Q: What does r2SCAN+rVV10 give for rhombohedral Ba<sub>2</sub>MgRh in R3m, rhombohedral?
A: The formation energy is -0.17 eV/atom.

Task: estimate the r2SCAN+U result for Sr2YWO6 in C2/m.
Answer: mean Bader charge (Sr) 1.62 e, mean Bader charge (Y) 2.20 e, mean Bader charge (W) 2.87 e and mean Bader charge (O) -1.39 e